InAlPAs [R3m], (11-20) surface, 4.1 Å film / WC / CBM depth below vacuum: 3.6 eV
CoSe [P-3m1], Sb substituting for Co, 1 in 18 / DFT (r2SCAN) (remark: doubtful: it includes the strain energy of another functional's geometry) / energy of substitution: -0.8 eV